Crystal & Space group & Functional & Enthalpy of formation [eV per atom] \\
\hline
Na$_3$Mn$_4$F$_{12}$ & #204 & r2SCAN+U & -2.94 \\
Ta$_3$Nb & #225 & r2SCAN & 0.00 \\
Ti4MnBi2 & I4/mcm & r2SCAN & -0.30 \\
RaCuFeCmO$_5$ & #99 & r2SCAN+U & -2.34 \\
Na$_7$O$_2$BrCl$_2$ & #139 & r2SCAN & -1.68 \\
Y$_3$MgSc$_3$S$_8$ & #166 & r2SCAN & -2.18 \\
PbCeV2O8 & I-4m2 & r2SCAN & -2.67 \\
NaAg$_3$Cl$_6$ & #65 & r2SCAN+rVV10 & -0.89 \\
Ce$_4$NpS$_{10}$ & #87 & r2SCAN & -1.99 \\
Sc5Ir2In4 & Pbam & r2SCAN & -0.78 \\
LaCuAuIn & #216 & r2SCAN & -0.51 \\
TlFeIrO$_6$ & #149 & r2SCAN+U & -1.03 \\
Sc4MgCu5 & P4/mmm & r2SCAN & -0.23 \\
FeCoP & #189 & r2SCAN & -0.30 \\
Hf2TiRh9 & P4/mmm & r2SCAN & -0.74 \\
MgRh$_2$Ga & #123 & r2SCAN & -0.72 \\
Pt$_{12}$ZnSb$_3$ & #123 & r2SCAN & -0.22 \\
NdRu2Ge2 & I4/mmm & r2SCAN & -0.72 \\
YMnGe & #62 & r2SCAN & -0.70 \\
NaCdInBr$_6$ & #149 & r2SCAN+rVV10 & -1.18 \\
Cs$_2$NaNpF$_6$ & #225 & r2SCAN+U & -3.42 \\
ThCo$_3$ & #166 & r2SCAN & -0.04 \\
K2V(CO3)(PO4) & P21/m & r2SCAN+U & -2.29 \\
Ca$_6$PdBi$_2$ & #189 & r2SCAN+rVV10 & -0.75 \\